Simulation summary

With PBEsol ΔSCF on r2SCAN+rVV10 geometries, we obtain for an Al atom (in CH3AlCl; bonded to C and Cl, and to 2 N of the surface) of the adsorbed product of the step N-H* + AlMe2Cl → N-AlMeCl* + CH4 on AlN(10-10) with one NH2 on each surface Al atom and one H on each surface N atom (surface coverage 1.08 nm⁻²) (remark: its lab check passed, but had no case like this; the product may have lower forms) a core-level Al 2p3/2 binding-energy shift (relative to the substrate's own line) of 0.60 eV. Calculations on one CO2 molecule in densified amorphous SiO2 (at one cell's bottleneck, in a ring of 8 Si and 8 O atoms, centred 1.85 Å from the nearest atom of the undisturbed glass, closest contact C to O 2.39 Å, at the transition state) with r2SCAN+rVV10 (remark: the glass is a bond-switching model) yield a harmonic wavenumber of the guest with the glass held still (7th highest mode) of 200 cm-1 and a harmonic wavenumber of the guest with the glass held still (8th highest mode) of 160 cm-1.